{"formula": "BaCaRu2O8", "sg": "R-3", "xc": "r2SCAN", "mean Ba on-site force constant [N/m]": 55, "mean Ca on-site force constant [N/m]": 118, "mean Ru on-site force constant [N/m]": 707, "mean O on-site force constant [N/m]": 218}